- Si: silicon with 2 Si removed, in charge state −1, structure 146d13: r²SCAN energy referenced to the starting point -1.16 eV
- HfO2: monoclinic HfO2 with 2 F and 1 Ti added, and 1 Hf and 1 O removed, structure a39395: PBEsol energy referenced to the starting point -0.95 eV